First-principles data

Task: estimate the HSE06+D3 result for CsCdAlAs2 in Pnma.
Answer: magnetic moment 0.00 Bohr magnetons per atom

Task: estimate the r2SCANh result for Ni4In7SnO16 in P2/m (remark: the magnetic order is undecided).
Answer: magnetic moment 0.00 Bohr magnetons per atom

Task: estimate the r²SCAN result for InSnSbO6 in P42nm.
Answer: magnetic moment 0.00 Bohr magnetons per atom

Q: What does rev-vdW-DF2 give for Pa3C in Immm?
A: The magnetic moment is 0.00 Bohr magnetons per atom.

Q: What does r²SCAN give for Cs3WO3N in P213?
A: The magnetic moment is 0.00 Bohr magnetons per atom.

Q: What does r2SCAN+U give for Bi2MnTiO6 in Pm?
A: The magnetic moment is 0.00 Bohr magnetons per atom.

Task: estimate the r2SCAN+U result for Ba4SrFeTa2O12 in C2/m.
Answer: magnetic moment 0.00 Bohr magnetons per atom

Task: estimate the r²SCAN result for TlBi in P21/m.
Answer: magnetic moment 0.00 Bohr magnetons per atom

Task: estimate the r2SCAN+rVV10 result for Ba2OSe in P4/nmm.
Answer: magnetic moment 0.00 Bohr magnetons per atom

Task: estimate the r2SCAN+rVV10 result for CsPrZnSeS2 in Pnma (remark: 4f moments left out).
Answer: magnetic moment 0.00 Bohr magnetons per atom

Q: What does r²SCAN give for Na4AgPO4 in P21/c?
A: The magnetic moment is 0.00 Bohr magnetons per atom.

Q: What does r²SCAN give for CdCrTe2 in I-42d?
A: The magnetic moment is 1.00 Bohr magnetons per atom.

Task: estimate the HSE result for hexagonal yttrium oxysulfide.
Answer: magnetic moment 0.00 Bohr magnetons per atom

Q: What does r²SCAN give for La3Y5Pd4 in P4/mmm?
A: The magnetic moment is 0.00 Bohr magnetons per atom.

Task: estimate the r2SCAN+rVV10 result for LuHf3NiIr3Bi4 in R3m.
Answer: magnetic moment 0.00 Bohr magnetons per atom

Q: What does r²SCAN give for 3R-Nb2CS2?
A: The magnetic moment is 0.00 Bohr magnetons per atom.

Q: What does r²SCAN give for CaY2S4 in Fd-3m?
A: The magnetic moment is 0.00 Bohr magnetons per atom.

Q: What does rev-vdW-DF2 give for Bi5Sb3C6H12Te10Cl4 in P1?
A: The magnetic moment is 0.00 Bohr magnetons per atom.

Task: estimate the r2SCAN+rVV10 result for 2H-VTe2 in P63/mmc.
Answer: magnetic moment 0.00 Bohr magnetons per atom

Task: estimate the r2SCAN+rVV10 result for ordered Mg0.25Hg0.75Te in I-42m.
Answer: magnetic moment 0.00 Bohr magnetons per atom

Task: estimate the r2SCAN+rVV10 result for MgSn2S4 in Fd-3m.
Answer: magnetic moment 0.00 Bohr magnetons per atom

Q: What does GGA-PBEsol give for Ti2MoGeC in Cmcm?
A: The magnetic moment is 0.00 Bohr magnetons per atom.

Task: estimate the r2SCAN+rVV10 result for Be2NOF5 in P212121.
Answer: magnetic moment 0.00 Bohr magnetons per atom

Task: estimate the r²SCAN result for RhH3 in R-3c.
Answer: magnetic moment 0.00 Bohr magnetons per atom

Task: estimate the r²SCAN result for NiIrO4 in P2/c.
Answer: magnetic moment 0.14 Bohr magnetons per atom

Q: What does r²SCAN give for Ag3GaAl4 in R-3m?
A: The magnetic moment is 0.00 Bohr magnetons per atom.

Task: estimate the r2SCAN+rVV10 result for MgAl2B2 in P-3m1.
Answer: magnetic moment 0.00 Bohr magnetons per atom

Q: What does r2SCAN+U give for V2Si4O11 in P1?
A: The magnetic moment is 0.00 Bohr magnetons per atom.

Q: What does r2SCAN+rVV10 give for KMn2HTe2 in P4/mmm?
A: The magnetic moment is 0.00 Bohr magnetons per atom.

Q: What does HSE give for Al4Si4C7 in R-3m?
A: The magnetic moment is 0.00 Bohr magnetons per atom.

Q: What does r²SCAN give for Mo4Al3Ge5 in P1?
A: The magnetic moment is 0.00 Bohr magnetons per atom.

Q: What does r²SCAN give for V3RhN in Pm-3m?
A: The magnetic moment is 0.00 Bohr magnetons per atom.